First-principles data

At the TASK level, H interstitial defect in the vicinity of the nitrided SiO2/4H-SiC{0001} polar-face interface (4.9 Å into the 4H-SiC from interface 1, the Si face, (0001), of 4H-SiC against nitrided SiO2, bonded to 1 C + 1 Si at charge +1, bonded to 2 Si at charge -1) (remark: one site in one model; a metastable level in HSE06; the same calculation in HSE06 missed its lab check) shows an E_t − E_v (+1/0), 4H-SiC of 2.58 eV.